{"formula": "La₂NiPtO₆", "sg": "P2₁/c, #14", "case": "(010) facet, film thickness 11.3 Å", "xc": "r2SCAN", "⟨dNN⟩ [Å]": 2.062, "height difference between the highest and lowest nuclei in the film [Å]": 10.55, "smallest interatomic separation [Å]": 1.913}